Calculated properties

crystal, space group, functional, mean atomic volume [Å³ per atom]
CoRuNiSi6, #156, OFR2, 13.4
ordered Rb0.5Li0.5AgTe, #164, PET-MAD-S 1.6 (machine-learned potential), 28.1
AlPGeS, #156, PET-OMAD-S+D3(BJ) (machine-learned potential), 20.1
K2MoF6, #164, TPSS, 16.5